DFT results

a-SiO<sub>2</sub> (4.1 F/nm²), etch step (*O)SiF3 + CHF3(g) → *OCHF2 + SiF4(g) (CHF3 breaking the last Si-O back bond; once the site has reacted with 1 HF), scission of the 1.61 Å bond at the Si with starting bonds Si-F 1.56, 1.57, 1.57 Å and Si-O 1.61 Å, in-plane cell area 1.45 nm² by HSE06-D3(BJ)//r²SCAN+rVV10 (remark: r2SCAN+rVV10 missed its lab check on barriers; one patch of a glass that a learned potential made; one site of one small amorphous model; the surface is metastable, as it has a lower form) => energy barrier from the adsorbed reactants to the transition state 2.67 eV, E<sub>TS</sub> (relative to separated reactants) 2.52 eV, reverse activation barrier with respect to the adsorbed final state 2.71 eV, overall activation barrier including desorption (largest uphill energy difference from any state to a later one) 2.67 eV
InGaZnO<sub>4</sub> in the amorphous phase, Ga atom (neighbours O at 1.84, 1.88, 2.01 and 2.02 Å; H at 1.67 Å; nearest metal Zn at 3.11 Å; 1.67 Å from the defect) at an O vacancy holding one H (charge -1; as H on metal; the missing O was bonded to 1 In, 1 Ga and 2 Zn; nearest metals Ga at 1.7 Å, Zn at 2.0 Å, Zn at 2.4 Å, In at 3.1 Å and Ga at 3.2 Å) by DFT (r2SCAN) (remark: not checked against measurements; a learned potential made the glass; it may ionize in a larger cell; metals trap two of the electrons, and in HSE06 such forms are almost never as stable as charge +1; without the cell's charged background, about 0.2 eV higher per unit of positive charge; with the core hole its sign may differ) => Ga 1s XPS binding energy shift (initial-state approximation) referenced to the mean of all Ga sites in the defect-free film -0.20 eV, ΔE<sub>B</sub>(Ga 1s, initial state) with respect to the same site in the defect-free cell -0.09 eV
a-Al<sub>2</sub>O<sub>3</sub>/SnO(001), O atom (bonded to 4 Sn at 2.18 to 2.24 Å; 7.6 Å into the SnO from the interface) in a stack by HSE06 on HSE06+D3(BJ) geometries (remark: one small model of the interface) => ground-state intrinsic atomic orbital (IAO) charge on the oxygen atom -0.84 e
clean copper (111) surface, bis(dimethylamino)dimethylsilane adsorbed, 0.88 nm² supercell by transition-state theory on rev-vdW-DF2//r²SCAN+rVV10 (remark: this method missed its lab check on desorption) => log10 of the molecular desorption rate constant in s⁻¹ at 150 °C 11.5
rock-salt TiN in Fm-3m, Sn migration by the vacancy mechanism, path: the lowest for long-range travel, on Ti's site, paired with a vacancy of Ti by RPBE (remark: not checked against measurements) => migration energy 3.49 eV
missing O atom near the interface of amorphous ZrO<sub>2</sub> with amorphous SiO<sub>2</sub>, z = 3.1 Å into a-SiO<sub>2</sub> (z = 0 at interface 1), bonding neighbors: 2 Si by DFT (r2SCAN) (remark: one site in one model; the same calculation in HSE06 missed its lab check) => (+2/0) charge transition level above the VBM of amorphous ZrO<sub>2</sub> 2.03 eV
Si<sub>0.5</sub>Ge<sub>0.5</sub>(100)-(2×1) with Cl-capped dimers (one Cl per dimer atom) and adsorbed HBr, molecular adsorbate, areal density 0.82 nm⁻² by r²SCAN+rVV10 (remark: one random arrangement of the alloy) => deformation energy of the surface 0.00 eV, E(adsorbate in adsorbed geometry) − E(relaxed free adsorbate) 0.00 eV, interaction energy between the deformed adsorbate and the deformed surface -0.17 eV, nonlocal dispersion contribution to the adsorption energy -0.09 eV, adsorption-induced change in zero-point energy 0.02 eV, maximum adsorbate vibrational wavenumber (harmonic approximation) 2585 cm-1
gaseous Ru(cod)(C7H5F3) (C7H5F3 has SMILES FC(F)(F)c1ccccc1), from the crystal with space group P212121, 4 formula units per primitive cell by rev-vdW-DF2 => dipole moment μ 2.96 D, d<sub>avg</sub>(Ru–C) 2.207 Å